First-principles data

With r2SCAN+rVV10, we obtain for the MgO8Ru2(112) surface [No. 1] (terminated by a half layer of O over Mg, from the bulk band edges) an electron affinity of 5.71 eV.
With r2SCAN+rVV10, we obtain for the Ba2Se4SnSr(001) surface [No. 10] (terminated by a half layer of BaSn over 2 Se, from the bulk band edges) an electron affinity of 1.26 eV.
With DFT (r2SCAN), we obtain for the Bi3O7Ta(001) surface [No. 20] (terminated by Bi2O3 over O, from the bulk band edges) an electron affinity of 2.04 eV.
With DFT (r2SCAN), we obtain for the (310) surface of Sr2LaCu2GaO7 [Ima2] (ending in Ga over O, from the bulk band edges) an electron affinity of 3.75 eV.
Calculations on the SSn(150) surface [No. 36] (terminated by S over Sn and S, from the bulk band edges) with hybrid DFT (HSE06) yield an electron affinity of 3.91 eV. When SSn (Pnma) is measured, the electron affinity is 3.65 eV (single crystal, 300 K, XPS and IPES).
Calculations on the Mg2N3Ta(111) surface [No. 12] (terminated by MgTaN2 over N, from the bulk band edges) with DFT (r2SCAN) yield an electron affinity of 2.73 eV.
Calculations on the InNi2SbZr2(112) surface [No. 122] (terminated by 2 Zr over 2 Ni, from the bulk band edges) with hybrid DFT (HSE06) yield an electron affinity of 3.05 eV.
Calculations on the alpha-F2HK(112) surface [No. 140] (terminated by F over K2H2F2, from the bulk band edges) with DFT (r2SCAN) yield an electron affinity of 0.01 eV.
Calculations on the H4Na2O7Te2(101) surface [No. 2] (terminated by TeO over O, from the bulk band edges) with DFT (r2SCAN) yield an electron affinity of 2.13 eV.
Calculations on the Hf2N2S(0001) surface [No. 164] (terminated by a half layer of S over Hf, from the bulk band edges) with DFT (r2SCAN) yield an electron affinity of 5.17 eV.
With hybrid DFT (HSE06), we obtain for the (211) surface of Ti2Pd2InBi [I-42d] (ending in TiIn over Pd and TiIn, from the bulk band edges) an electron affinity of 3.82 eV.
Calculations on the Br5RbSn2(101) surface [No. 140] (terminated by a half layer of Br over Br and Sn, from the bulk band edges) with r2SCAN+rVV10 yield an electron affinity of 3.84 eV.
Calculations on a (001)-oriented surface of Sr-åkermanite (MgO7Si2Sr2) [No. 113] (terminated by 2 Sr over 2 O, from the bulk band edges) with hybrid DFT (HSE06) yield an electron affinity of -2.10 eV.
With r2SCAN+rVV10, we obtain for the Ag2GaInSe4(110) surface [No. 82] (terminated by Se over AgIn, from the bulk band edges) an electron affinity of 5.04 eV.
Calculations on the ordered Mg0.25Zn0.75S(001) surface [No. 121] (terminated by a half layer of Zn over 2 S, from the bulk band edges) with hybrid DFT (HSE06) yield an electron affinity of 2.89 eV.
Calculations on the (001) surface of Sr2MnO4 [I4/mmm] (ending in O over Sr, from the bulk band edges) with hybrid DFT (HSE06) yield an electron affinity of 2.25 eV.
Calculations on the kesterite Cu2GeSe4Zn(110) surface (terminated by CuGeSe2 over CuZnSe2, from the bulk band edges) with DFT (r2SCAN) yield an electron affinity of 4.84 eV.
Calculations on the (001) surface of Ag2HgI4 [I-4] (ending in half a plane of Ag over 2 I, from the bulk band edges) with r2SCAN+rVV10 yield an electron affinity of 4.66 eV.
Calculations on the Cl6CsW(10-1) surface [No. 15] (terminated by Cl over Cl and Cl, from the bulk band edges) with hybrid DFT (HSE06) yield an electron affinity of 5.26 eV.
Calculations on the NiO6SnTe(10-10) surface [No. 163] (terminated by NiO2 (out of NiTeO4) over TeO2 (out of NiTeO4) and Sn2O4, from the bulk band edges) with hybrid DFT (HSE06) yield an electron affinity of 6.01 eV.
Calculations on the ordered Cd0.75Zn0.25S(110) surface [No. 215] (terminated by CdZnS2 over S, from the bulk band edges) with hybrid DFT (HSE06) yield an electron affinity of 4.41 eV.
Calculations on the BaGe7P12(11-20) surface [No. 148] (terminated by P over P and BaGe, from the bulk band edges) with DFT (r2SCAN) yield an electron affinity of 3.63 eV.
Calculations on the Ag2S2Se2SnSr(001) surface [No. 5] (terminated by a half layer of Sr over Se, Ag and SnS, from the bulk band edges) with r2SCAN+rVV10 yield an electron affinity of 3.24 eV.
With hybrid DFT (HSE06), we obtain for the O3Pb2(001) surface [No. 14] (terminated by Pb (out of PbO) over O, O (out of PbO), Pb, O, O, Pb, PbO, O, O, PbO and Pb, from the bulk band edges) an electron affinity of 3.90 eV.
With hybrid DFT (HSE06), we obtain for the gamma-Li3O4P(210) surface (terminated by Li over O and Li, from the bulk band edges) an electron affinity of -0.71 eV.
Calculations on the MgNi2O4(110) surface [No. 88] (terminated by a half layer of Mg over O, from the bulk band edges) with hybrid DFT (HSE06) yield an electron affinity of 4.22 eV.
Calculations on the Ag2Al2Se3Te(20-1) surface [No. 5] (terminated by Ag over Se, from the bulk band edges) with r2SCAN+rVV10 yield an electron affinity of 3.98 eV.
With r2SCAN+rVV10, we obtain for the As4In2MgSn(101) surface [No. 121] (terminated by a half layer of Mg over As, from the bulk band edges) an electron affinity of 4.36 eV.
Calculations on the (010) surface of Be2PN3 [Cmc21] (ending in Be2PN3 over Be2PN3, from the bulk band edges) with DFT (r2SCAN) yield an electron affinity of 1.28 eV.
With hybrid DFT (HSE06), we obtain for the S3SiSn(100) surface [No. 14] (terminated by a half layer of S over Si, from the bulk band edges) an electron affinity of 3.54 eV.
With DFT (r2SCAN), we obtain for the AgF3Zn(210) surface [No. 221] (terminated by ZnF2 over AgF, from the bulk band edges) an electron affinity of 4.83 eV.
Calculations on the MgO6VY2(111) surface [No. 14] (terminated by 3 O over O, from the bulk band edges) with hybrid DFT (HSE06) yield an electron affinity of 3.45 eV.